DFT results

With MS2, we obtain for a neutral C vacancy (site 2 of 2) in HfC (space group P63mc) (32-atom cell) (remark: doubtful: the moment doesn't fit the electron count, so bands are partly filled on this k-mesh) a total magnetization of the cell of 1.437 μB and a maximum local spin moment of 0.079 μB. With DFT (LDA), we obtain for a neutral Zr vacancy in ZrTiS4 (space group P-3m1) (24-atom cell) (remark: doubtful: the moment doesn't fit the electron count, so bands are partly filled on this k-mesh) a total magnetization of the cell of 1.424 μB and a maximum local spin moment of 0.220 μB. Calculations on a substitutional mercury impurity at the gallium site in ordered In₀.₇₅Ga₀.₂₅Se₀.₇₅S₀.₂₅ (space group P3m1) (1 in 4) with PBE+D3(BJ) (remark: doubtful: the moment doesn't fit the electron count, so bands are partly filled on this k-mesh) yield a total magnetization of the cell of 0.555 μB and a maximum local spin moment of 0.033 μB. With r²SCAN+rVV10, we obtain for a substitutional gallium impurity at the tin site in cotunnite-type SnCl₂ (1 in 8) a total magnetization of the cell of 1 μB and a maximum local spin moment of 0.414 μB. Calculations on a substitutional tin impurity at the antimony site in a sheet of ordered BiSbSe₀.₅Te₂.₅ (1 in 4) with DFT (PBEsol) (remark: doubtful: the moment doesn't fit the electron count, so bands are partly filled on this k-mesh) yield a total magnetization of the cell of 0.716 μB and a maximum local spin moment of 0.082 μB. Calculations on a substitutional silver impurity at the silicon site (site 2 of 2) in ordered Ge₀.₂₅Si₀.₇₅O₂ (space group Cmmm) (1 in 6) with DFT (PBE) (remark: doubtful) yield a total magnetization of the cell of 0.500 μB and a maximum local spin moment of 0.175 μB. With DFT (PBEsol), we obtain for Ag substituting for Cr in CrF2 (space group P21/c) (under -1.2% of biaxial strain in the (100) plane, 1 in 12) a total magnetization of the cell of 43 μB and a maximum local spin moment of 3.006 μB. With DFT (r2SCAN), we obtain for a substitutional bismuth impurity at the silicon site in 3C-SiC (1 in 16) (remark: doubtful) a total magnetization of the cell of 0.081 μB and a maximum local spin moment of 0.002 μB. Calculations on a substitutional silicon impurity at the aluminum site (site 1 of 3) in ordered In₀.₂₅Al₀.₇₅N (space group P3m1) (8.33% Si) with SCAN (remark: doubtful) yield a total magnetization of the cell of 0.125 μB and a maximum local spin moment of 0.009 μB. With DFT (PBEsol), we obtain for a neutral missing sulfur atom in shandite Co₃Sn₂S₂ (28-atom cell) (remark: doubtful) a total magnetization of the cell of 3.999 μB. Calculations on a substitutional bromine impurity at the sulfur site (site 5 of 7) in ordered MoS₁.₇₅Se₀.₂₅ (space group P3m1) (3.57% Br) with DFT (LDA) (remark: doubtful) yield a total magnetization of the cell of 0.005 μB and a maximum local spin moment of 0.002 μB. With DFT (PBEsol), we obtain for a neutral missing nitrogen atom (site 5 of 6) in GaAl₂N₃ (space group P3m1) (48-atom cell) (remark: doubtful) a total magnetization of the cell of 0.188 μB and a maximum local spin moment of 0.006 μB. Calculations on P substituting for C in a sheet of C (1 in 32) with PW91 yield a total magnetization of the cell of 0.997 μB and a maximum local spin moment of 0.172 μB. Calculations on a substitutional aluminum impurity at the lead site in ordered PbHf₀.₅Ti₀.₅O₃ (space group P4mm) (1 in 8) with DFT (PBE) (remark: doubtful: the moment doesn't fit the electron count, so bands are partly filled on this k-mesh) yield a total magnetization of the cell of 0.703 μB and a maximum local spin moment of 0.107 μB. With DFT (LDA), we obtain for a neutral missing germanium atom in ordered MgGe₀.₅Si₀.₅O₃ (space group R3) (40-atom cell) a total magnetization of the cell of 4 μB and a maximum local spin moment of 0.551 μB. With DFT (PBEsol), we obtain for a substitutional antimony impurity at the silicon site in SiO₂ (space group Pna2₁) (12.5% Sb) a total magnetization of the cell of 1 μB and a maximum local spin moment of 0.217 μB. Calculations on a substitutional carbon impurity at the nitrogen site (next to 3 Si) in ordered Ge₁.₅Si₁.₅N₄ (space group R3) (1 in 16) with DFT (PBEsol) yield a total magnetization of the cell of 1 μB and a maximum local spin moment of 0.215 μB. Calculations on a substitutional antimony impurity at the selenium site in ordered Mg₀.₅Zn₀.₅S₀.₅Se₀.₅ (space group P3m1) (1 in 9) with DFT (PBEsol) (remark: doubtful: the moment doesn't fit the electron count, so bands are partly filled on this k-mesh) yield a total magnetization of the cell of 0.770 μB and a maximum local spin moment of 0.153 μB. With DFT (PBE), we obtain for a neutral missing titanium atom (5-fold site) in ordered Ba₀.₅Sr₀.₅TiO₃ (space group P4mm) (30-atom cell) (remark: doubtful: the moment doesn't fit the electron count, so bands are partly filled on this k-mesh) a total magnetization of the cell of 3.874 μB and a maximum local spin moment of 0.541 μB. Calculations on a neutral missing scandium atom (site 2 of 2) in GaSc₃O₆ (space group R3̄) (40-atom cell) with DFT (r2SCAN) yield a total magnetization of the cell of 3 μB and a maximum local spin moment of 0.686 μB. Calculations on a substitutional nitrogen impurity at the oxygen site (site 1 of 6) in ordered Ga₀.₅Al₁.₅O₃ (space group Cm) (1 in 18) with DFT (PBEsol) yield a total magnetization of the cell of 1 μB and a maximum local spin moment of 0.563 μB. Calculations on a substitutional indium impurity at the cobalt site in CoCr₂O₄ (space group I4₁/amd) (1 in 4) with DFT (PBEsol) (remark: doubtful: the moment doesn't fit the electron count, so bands are partly filled on this k-mesh) yield a total magnetization of the cell of 15.9 μB and a maximum local spin moment of 2.804 μB. Calculations on a substitutional indium impurity at the silicon site (site 1 of 2) in HfSnSi₂O₈ (space group I4̄m2) (25% In) with DFT (r2SCAN) yield a total magnetization of the cell of 1 μB and a maximum local spin moment of 0.106 μB. With PBE+D3(BJ), we obtain for a substitutional nitrogen impurity at the sulfur site (next to 3 Pt) in SnPtS₂Se₂ (space group P3m1) (1 in 8) a total magnetization of the cell of 0.997 μB and a maximum local spin moment of 0.510 μB. With WC, we obtain for a substitutional oxygen impurity at the fluorine site (site 2 of 4) in Mg₃NiF₈ (space group P2/m) (12.5% O) a total magnetization of the cell of 3 μB and a maximum local spin moment of 1.780 μB. Calculations on Ta substituting for Ti in tetragonal SrTiO3 (space group I4/mcm) (1 in 8) with AM05 (remark: doubtful) yield a total magnetization of the cell of 0.251 μB and a maximum local spin moment of 0.026 μB. Calculations on a neutral Te vacancy (6-fold site) in a sheet of Sb4S3SeTe2 (20-atom cell) with DFT (PBE) (remark: doubtful) yield a total magnetization of the cell of 0.000 μB. Calculations on a neutral F interstitial in Sc4InN5 (space group R-3m) (30-atom cell) with DFT (r2SCAN) (remark: doubtful) yield a total magnetization of the cell of 0.400 μB and a maximum local spin moment of 0.091 μB. Calculations on Pb substituting for Ga in GaAl3N4 (space group P-42m) (under -3% of biaxial strain in the (001) plane, 1 in 4) with DFT (PBE) yield a total magnetization of the cell of 0.969 μB and a maximum local spin moment of 0.137 μB. Calculations on a substitutional mercury impurity at the indium site (site 1 of 7) in In₇As₆Sb (space group R3m) (14.3% Hg) with DFT (PBEsol) (remark: doubtful) yield a total magnetization of the cell of 0.238 μB and a maximum local spin moment of 0.096 μB. With DFT (PBEsol), we obtain for a neutral missing mercury atom in CdHgZnSe₃ (space group Imm2) (30-atom cell) (remark: doubtful: the moment doesn't fit the electron count, so bands are partly filled on this k-mesh) a total magnetization of the cell of 1.166 μB and a maximum local spin moment of 0.106 μB. With DFT (PBE), we obtain for a neutral missing zinc atom in ZnO (36-atom cell) (remark: doubtful: the moment doesn't fit the electron count, so bands are partly filled on this k-mesh) a total magnetization of the cell of 1.662 μB and a maximum local spin moment of 0.201 μB.